{"compound": "gaseous TaClBr⁺", "system": "triplet, cation of: bromochlorotantalum", "method": "r2SCAN-D4//ωB97X-D3(BJ)", "remark": "the singlet is spin-contaminated, so the true gap is probably about twice this", "ΔE(triplet → singlet) excluding zero-point energy [eV]": 0.18}
{"compound": "gaseous MoO2Cl⁻", "system": "triplet, anion of: chlorodioxomolybdenum", "method": "r2SCAN-D4//ωB97X-D3(BJ)", "remark": "the singlet is spin-contaminated, so the true gap may differ much; a ground state's spin is unsure", "ΔE(triplet → singlet) excluding zero-point energy [eV]": 0.02}
{"compound": "gaseous MoCl(CO)2⁻", "system": "triplet, anion of: dicarbonylchloromolybdenum", "method": "ωB97M-V//ωB97X-D3(BJ)", "remark": "the singlet is spin-contaminated, so the true gap may differ much", "ΔE(triplet → singlet) excluding zero-point energy [eV]": 0.19}
{"compound": "gaseous ZrCl(NMe2)", "system": "name: chloro(dimethylamido)zirconium", "method": "ωB97M-V//ωB97X-D3(BJ)", "remark": "the singlet is spin-contaminated, so the true gap may differ much; a ground state's spin is unsure", "ΔE(triplet → singlet) excluding zero-point energy [eV]": -0.02}
{"compound": "gaseous Os(OH)4", "system": "name: tetrahydroxoosmium", "method": "r2SCAN-D4//ωB97X-D3(BJ)", "remark": "a ground state's spin is unsure", "ΔE(triplet → singlet) excluding zero-point energy [eV]": 0.23, "ΔE_elec (quintet − triplet) [eV]": 0.14}
{"compound": "gaseous WHCl3", "system": "name: trichlorohydridotungsten", "method": "B2GP-PLYP-D3(BJ)//ωB97X-D3(BJ)", "remark": "the singlet is spin-contaminated, so the true gap is probably about twice this", "ΔE(triplet → singlet) excluding zero-point energy [eV]": 0.35}
{"compound": "gaseous Ir(C5Me5)", "system": "name: (pentamethylcyclopentadienyl)iridium", "method": "B2GP-PLYP-D3(BJ)//ωB97X-D3(BJ)", "remark": "a ground state's spin is unsure", "ΔE(triplet → singlet) excluding zero-point energy [eV]": -0.15}
{"compound": "gaseous NbF2Cl", "system": "name: chlorodifluoroniobium", "method": "B2GP-PLYP-D3(BJ)//ωB97X-D3(BJ)", "remark": "the singlet is spin-contaminated, so the true gap may differ much", "ΔE(triplet → singlet) excluding zero-point energy [eV]": 0.21}
{"compound": "gaseous WF2Cl3⁻", "system": "triplet, anion of: trichlorodifluorotungsten", "method": "PBE0-D3(BJ)//ωB97X-D3(BJ)", "remark": "the singlet is spin-contaminated, so the true gap is probably about twice this", "ΔE(triplet → singlet) excluding zero-point energy [eV]": 0.30}
{"compound": "gaseous RhOI2⁻", "system": "triplet, anion of: diiodooxorhodium", "method": "PBE0-D3(BJ)//ωB97X-D3(BJ)", "remark": "the singlet is spin-contaminated, so the true gap is probably about twice this", "ΔE(triplet → singlet) excluding zero-point energy [eV]": 0.24}
{"compound": "gaseous Zr(MeCp)Me", "system": "name: methyl(methylcyclopentadienyl)zirconium", "method": "ωB97M-V//ωB97X-D3(BJ)", "remark": "the singlet is spin-contaminated, so the true gap is probably about twice this", "ΔE(triplet → singlet) excluding zero-point energy [eV]": 0.10}
{"compound": "gaseous SiCl⁻", "system": "triplet, anion of: chlorosilylidyne radical", "method": "ωB97M-V//ωB97X-D3(BJ)", "remark": "the singlet is spin-contaminated, so the true gap is probably about twice this", "ΔE(triplet → singlet) excluding zero-point energy [eV]": 0.28}
{"compound": "gaseous Bi(vinyl)", "system": "name: vinylbismuth", "method": "PBE0-D3(BJ)//ωB97X-D3(BJ)", "remark": "the singlet is spin-contaminated, so the true gap is probably about twice this", "ΔE(triplet → singlet) excluding zero-point energy [eV]": 0.30}
{"compound": "gaseous ZrCl⁻", "system": "triplet, anion of: zirconium monochloride", "method": "ωB97M-V//ωB97X-D3(BJ)", "remark": "the singlet is spin-contaminated, so the true gap is probably about twice this", "ΔE(triplet → singlet) excluding zero-point energy [eV]": 0.30}
{"compound": "gaseous TaHF2", "system": "name: difluorohydridotantalum", "method": "ωB97M-V//ωB97X-D3(BJ)", "remark": "the singlet is spin-contaminated, so the true gap may differ much; a ground state's spin is unsure", "ΔE(triplet → singlet) excluding zero-point energy [eV]": 0.14}
{"compound": "gaseous Nb(SH)4⁻", "system": "triplet, anion of: tetrakis(sulfanyl)niobium", "method": "ωB97M-V//ωB97X-D3(BJ)", "remark": "the singlet is spin-contaminated, so the true gap may differ much; a ground state's spin is unsure", "ΔE(triplet → singlet) excluding zero-point energy [eV]": 0.01}